Simulation summary

At the band alignment in G0W0 (on r2SCAN's bands) level, the tetragonal Ba2CaTi3O9(001) surface in P4/mmm, #123 (remark: from the mean of two faces 3.3 eV apart; about 1.8 eV more on a face of like energy; the crystal distorts in a learned potential) shows a quasiparticle ionisation energy (IE) from G_0W_0 of 5.39 eV and an electron affinity χ of the lowest-energy surface from G_0W_0 of 1.89 eV.
At the band alignment in G0W0 (on r2SCAN's bands) level, the α-lithium gallium oxide(10-14) surface shows a quasiparticle ionisation energy (IE) from G_0W_0 of 7.91 eV and an E_vac − E_CBM (G_0W_0) of 0.90 eV.
According to band alignment in G0W0 (on r2SCAN's bands), the orthorhombic Lu2Se2S(011) surface in Immm, #71 has a quasiparticle ionisation energy (IE) from G_0W_0 of 6.70 eV and an electron affinity χ of the lowest-energy surface from G_0W_0 of 4.48 eV.
According to band alignment in G0W0 (on r2SCAN's bands), the dolomite-type MgCd(CO3)2(10-14) surface has a quasiparticle ionisation energy (IE) from G_0W_0 of 9.05 eV and an electron affinity χ of the lowest-energy surface from G_0W_0 of 2.02 eV.
According to band alignment in G0W0 (on r2SCAN's bands), the (110) surface of K4ZrSe4 in P42/nmc has a quasiparticle ionisation energy (IE) from G_0W_0 of 5.79 eV and an E_vac − E_CBM (G_0W_0) of 1.17 eV.
At the band alignment in G0W0 (on r2SCAN's bands) level, the monoclinic HoMoO4Cl(001) surface in C2/m, #12 (remark: 4f levels left out) shows a quasiparticle ionisation energy (IE) from G_0W_0 of 9.90 eV.
At the band alignment in G0W0 (on r2SCAN's bands) level, the (100) surface of Ga2Ge2O7 in P21/c shows a quasiparticle ionisation energy (IE) from G_0W_0 of 10.59 eV and an electron affinity χ of the lowest-energy surface from G_0W_0 of 5.08 eV.
According to band alignment in G0W0 (on r2SCAN's bands), the CuAu-I ordered InGaAs2(100) surface in P-4m2, #115 has a quasiparticle ionisation energy (IE) from G_0W_0 of 5.57 eV and an electron affinity χ of the lowest-energy surface from G_0W_0 of 4.87 eV.